Q: What does r²SCAN give for Ba$_3$O in P6$_3$/mcm?
A: The shear modulus is 7 GPa and the Young modulus is 19 GPa.

Task: estimate the r²SCAN result for LaAg$_{10}$Zn$_2$ in Fmmm.
Answer: shear modulus 24 GPa and Young modulus 67 GPa

Task: estimate the r²SCAN+rVV10 result for Na$_8$Ag$_3$ in R$\bar{3}$m.
Answer: shear modulus 5 GPa and Young modulus 14 GPa

Q: What does r²SCAN give for ScZrTi$_2$As$_2$ in I4mm?
A: The shear modulus is 79 GPa and the Young modulus is 196 GPa.

Task: estimate the r²SCAN+U result for Cu$_3$Co$_3$Te$_2$O$_{12}$ in R$\bar{3}$.
Answer: shear modulus 70 GPa and Young modulus 183 GPa

Q: What does r²SCAN give for LaAuTl$_2$ in I4/mmm?
A: The shear modulus is 18 GPa and the Young modulus is 48 GPa.

Task: estimate the r²SCAN+U result for Cu$_5$SnO$_4$(BO$_3$)$_2$ in P2$_1$/c.
Answer: shear modulus 54 GPa and Young modulus 139 GPa

Task: estimate the r²SCAN result for CsSmCdS$_3$ in Cmcm.
Answer: shear modulus 17 GPa and Young modulus 42 GPa

Task: estimate the r²SCAN result for La$_4$HfN$_5$ in I4.
Answer: shear modulus 68 GPa and Young modulus 174 GPa

Q: What does r²SCAN give for Li$_2$MgCdP$_2$ in I$\bar{4}$2d?
A: The shear modulus is 43 GPa and the Young modulus is 104 GPa.

Q: What does r²SCAN give for Lu$_2$GeI$_2$ in R$\bar{3}$m?
A: The shear modulus is 13 GPa and the Young modulus is 32 GPa.

Task: estimate the GGA-PBEsol result for (CH8N5)(C4N5) in P21.
Answer: shear modulus 3 GPa and Young modulus 8 GPa

Q: What does r²SCAN give for HfNi$_4$As$_2$ in P4$_2$/mnm?
A: The shear modulus is 65 GPa and the Young modulus is 175 GPa.

Task: estimate the r²SCAN result for TbCdSn in P6$_3$/mmc.
Answer: shear modulus 36 GPa and Young modulus 92 GPa

Q: What does GGA-PBEsol give for SmCo₃B₂ in P6/mmm?
A: The shear modulus is 125 GPa and the Young modulus is 315 GPa.

Task: estimate the r²SCAN+rVV10 result for BiSb$_3$S$_6$ in P2$_1$/m.
Answer: shear modulus 18 GPa and Young modulus 45 GPa

Task: estimate the r²SCAN result for zirconium monotelluride in P$\bar{6}$m2.
Answer: shear modulus 59 GPa and Young modulus 147 GPa

Task: estimate the r²SCAN result for LaAgF$_4$ in P4/mmm.
Answer: shear modulus 24 GPa and Young modulus 65 GPa

Q: What does r²SCAN give for InGeCl$_3$ in R3c?
A: The shear modulus is 2 GPa and the Young modulus is 5 GPa.

Task: estimate the r²SCAN result for Li2HgSiTe4 in I-42m.
Answer: shear modulus 12 GPa and Young modulus 32 GPa

Task: estimate the r²SCAN result for ScTi in Pbcm.
Answer: shear modulus 42 GPa and Young modulus 104 GPa

Q: What does r²SCAN give for Nd3ThN4 in Cmmm?
A: The shear modulus is 99 GPa and the Young modulus is 245 GPa.

Task: estimate the r²SCAN result for ScZrNi$_2$Sn$_2$ in R3m.
Answer: shear modulus 59 GPa and Young modulus 152 GPa

Q: What does r²SCAN give for Ga$_2$SnTe in I$\bar{4}$2d?
A: The shear modulus is 26 GPa and the Young modulus is 66 GPa.

Q: What does r²SCAN give for CaMnSe$_2$ in P$\bar{4}$m2?
A: The shear modulus is 7 GPa and the Young modulus is 20 GPa.

Task: estimate the r²SCAN+rVV10 result for PrRhIn$_4$ in Pmma.
Answer: shear modulus 43 GPa and Young modulus 112 GPa

Task: estimate the r²SCAN result for Hf$_2$Ni$_2$Rh$_4$B in I4/mmm.
Answer: shear modulus 95 GPa and Young modulus 250 GPa

Task: estimate the r²SCAN+rVV10 result for Hf$_3$ZrN in Cm.
Answer: shear modulus 72 GPa and Young modulus 185 GPa

Task: estimate the r²SCAN+rVV10 result for Ce7O12 in R-3.
Answer: shear modulus 61 GPa and Young modulus 160 GPa

Task: estimate the r²SCAN result for barium perchlorate in Fddd.
Answer: shear modulus 16 GPa and Young modulus 41 GPa

Q: What does r²SCAN give for β-magnesium pyrovanadate?
A: The shear modulus is 44 GPa and the Young modulus is 113 GPa.

Task: estimate the r²SCAN+rVV10 result for CsAgSn3 in I4mm.
Answer: shear modulus 18 GPa and Young modulus 47 GPa